rhombohedral Co-Pd-Ni compound Co2PdNi2 in R-3m, (10-11) surface plane, 8.8 Å thin film | DFT (PBEsol) | magnetic moment 1.03 μB per atom
tetragonal scandium cobalt iron germanide (ScCoFeGe2) in I-4m2, (100) surface plane, 3.9 Å thin film | HSE06 hybrid DFT | magnetic moment 0.80 μB per atom
tetragonal Y-Hf-Co compound YHf4Co5 in P4/mmm, (110) surface plane, 8.9 Å thin film | HSE12s | magnetic moment 0.44 μB per atom
Nb3Co8Al in Pmmm | r2SCAN meta-GGA (remark: doubtful) | magnetic moment 0.11 μB per atom
monoclinic Fe-Pd-Zn compound FePd6Zn5 in C2/m, (100) surface plane, 19.6 Å thin film | HSE06 hybrid DFT | magnetic moment 0.32 μB per atom
MnAu2Zn in Fm-3m, (110) surface, 6.6 Å film | optPBE-vdW | magnetic moment 1.07 μB per atom
IrNiO4 in I41md, (110) surface, 4.4 Å film | DFT (PBEsol) (remark: doubtful) | magnetic moment 0.15 μB per atom
monoclinic chromium silver sulfide (Cr2AgS4) in C2/m, (001) surface plane, 15.8 Å thin film | HSE12 | magnetic moment 0.71 μB per atom
hexagonal manganese bromide (MnBr2) in P63mc, nanosheet, number of layers: 1 | rev-vdW-DF2 | magnetic moment 1.67 μB per atom
monoclinic MnIn2AlZn2S8 in C2/m | BLYP | magnetic moment 0.29 μB per atom
orthorhombic Ru-Co-Ni-Al compound Ru2Co2NiAl5 in Amm2, (010) surface plane, 6.1 Å thin film | DFT (PBEsol) | magnetic moment 0.03 μB per atom
Co3CuAl2 in P4mm, (110) surface, 5.9 Å film | HISS | magnetic moment 0.83 μB per atom
monoclinic silver manganese aluminum sulfide (Ag2MnAlS4) in C2 | optPBE-vdW | magnetic moment 0.50 μB per atom
monoclinic gadolinium sulfide (GdS2) in P21/c, (001) surface plane, 15.5 Å thin film | r2SCAN meta-GGA | magnetic moment 2.33 μB per atom
NpI3 in Cmcm | HISS | magnetic moment 1.00 μB per atom
rhombohedral W-Co compound WCo in R-3m, (11-20) surface plane, 8.0 Å thin film | DFT-LDA | magnetic moment 0.27 μB per atom
monoclinic Fe-Ir compound FeIr5 in Cm, (010) surface plane, 4.1 Å thin film | r2SCAN meta-GGA | magnetic moment 0.70 μB per atom
LiDySe2 in R-3m, (11-20) surface, 4.0 Å film | EV93 | magnetic moment 1.25 μB per atom
tetragonal Rh-Ni-Cu compound RhNi4Cu4 in I4/mmm, (001) surface plane, 7.0 Å thin film | WC (remark: doubtful) | magnetic moment 0.17 μB per atom
orthorhombic thorium chromium sulfide (ThCrS3) in Pnma, (100) surface plane, 10.6 Å thin film | HSE06 hybrid DFT (remark: not the ground state) | magnetic moment 0.80 μB per atom
cubic Sc-Ir-Co compound Sc2IrCo in Fm-3m, (110) surface plane, 8.9 Å thin film | HSE06 hybrid DFT | magnetic moment 0.21 μB per atom
monoclinic chromium iron antimonide (CrFeSb4) in P2/m | r2SCAN meta-GGA | magnetic moment 0.67 μB per atom
α-MnSO4 | DFT (PBEsol) | magnetic moment 0.83 μB per atom
Fe4CoSi in P4/mmm, (110) surface, 7.9 Å film | DFT (PBEsol) | magnetic moment 1.69 μB per atom